InGaTeS (#6) | r2SCAN+D3(BJ) | density: 5.040 g/cm3 | average nearest-neighbor distance ⟨d_NN⟩: 2.522 angstrom | cell length a: 6.896 angstrom | lattice parameter b: 3.964 angstrom | lattice parameter c: 8.608 angstrom | β (conventional cell): 105.4 °
hexagonal LiO (P63/mmc), As substituting for O, 25% As | GGA-PBEsol (remark: doubtful: the moment doesn't fit the electron count, so bands are partly filled on this k-mesh) | net spin magnetic moment per cell: 0.655 Bohr magnetons | largest on-site spin moment: 0.343 Bohr magnetons
La6In2CO (#225), chlorine on the carbon site, 1 out of 4 | r2SCAN meta-GGA | near-Fermi-level density of states (DOS, window half-width ≈ 0.4 eV): 0.537 states/eV per atom
SnPt4S10 (#2), indium on the platinum site (site 2 of 2), 1 out of 8 | HSE06 hybrid DFT | computed largest spacing between adjacent energy levels near the Fermi level: 1.290 eV | computed energy gap between occupied and unoccupied states: 0.000 eV
Mg3PtPd (Cmcm), (010) surface, 15.9 Å film | rev-vdW-DF2 (remark: doubtful: it includes the strain energy of another functional's geometry) | E_surf: 0.67 J m-2
TiTaO4 (#14) | r2SCAN meta-GGA | volume: 11.3 A^3/atom
L12 TiIr3 (111) (#221), 8.9 Å thick layer | HSE06 hybrid DFT (remark: doubtful: it includes the strain energy of another functional's geometry) | E_surf: 2.90 J m-2
CuInO3 (11-20) (#160), 5.1 Å thick layer | HSE06 hybrid DFT | ionization potential (IP): 6.71 eV
Sr3Cu3Zn8 (#71) | SevenNet-l3i5 (machine-learned potential) | bulk modulus B_0: 46 GPa
TiTaW2 (#216) | r2SCAN meta-GGA | heat of formation: -0.02 eV/atom
V2AlC MAX phase (#194), antimony on the aluminum site, 1 out of 8 | vdW-DF2 (remark: doubtful: it includes the strain energy of another functional's geometry) | ΔE_sub: 1.86 eV
Sc3ZrO (#221), neutral scandium vacancy, 40-atom simulation cell | r2SCAN meta-GGA | average outward displacement of the defect's nearest neighbors: 0.162 angstrom | largest displacement magnitude among host-lattice atoms: 0.162 angstrom
ordered Na0.25Li0.75S (#21) | BLYP (remark: doubtful: it includes the strain energy of another functional's geometry) | ΔE_mix vs. I4/mmm LiS and I4/mmm NaS: 21.42 meV atom⁻¹
ZrAg4 (001) (#71), 7.3 Å thick layer | r2SCAN+SOC (remark: doubtful: it includes the strain energy of another functional's geometry) | E_surf: 0.95 J m-2
ordered InP0.625As0.375 (#156), sulfur on the phosphorus site (site 5 of 5), 1 out of 15 | PET-MAD-S 1.6 (machine-learned potential) | ΔE_sub: -0.47 eV
Y5Ir4In (110) (#123), 4.7 Å thick layer | r2SCAN meta-GGA (remark: doubtful) | near-Fermi-level density of states (DOS, window half-width ≈ 0.2 eV): 0.514 states/eV per atom
Pt2CuAl3 (#115), gallium on the aluminum site (next to 4 Pt), 1 out of 12 | optPBE-vdW (remark: doubtful: it includes the strain energy of another functional's geometry) | ΔE_sub: 0.58 eV
Ag8As (100) (#139), 4.3 Å thick layer | DFT-LDA | vacuum work function: 4.23 eV
Hf2MoWS4Te4 (#8) | PET-OMAD-S (machine-learned potential) (remark: doubtful: it includes the strain energy of another functional's geometry) | heat of formation: -0.73 eV/atom
InSb4Te7 (#164), neutral boron in an interstitial position, 36-atom simulation cell | r2SCAN+D3(BJ) | near-Fermi-level density of states (DOS, window half-width ≈ 0.4 eV): 0.224 states/eV per atom
NiVO4 (#74), titanium on the vanadium site, 1 out of 6 | r2SCAN meta-GGA (remark: doubtful: the moment doesn't fit the electron count, so bands are partly filled on this k-mesh) | net spin magnetic moment per cell: 5.314 Bohr magnetons | largest on-site spin moment: 0.829 Bohr magnetons
Sc3RuCoGa4 (#143), cadmium on the gallium site (4-fold site), 1 out of 12 | r2SCAN+rVV10 | near-Fermi-level density of states (DOS, window half-width ≈ 0.4 eV): 0.534 states/eV per atom
Sc2Ni2Si (#71) | GGA-PBEsol | Debye temperature from elastic wave velocities: 414.9 K
BaAg2VS4 (010) (#23), 7.0 Å thick layer | r2SCAN meta-GGA | conduction band minimum below the vacuum level: 4.57 eV